Calculations on TaFeIr₂ (space group #123) with r²SCAN yield a calculated band gap of 0.0 eV.
With HSE06, we obtain for CaYGa₃O₇ (space group #35) a calculated band gap of 5.0 eV.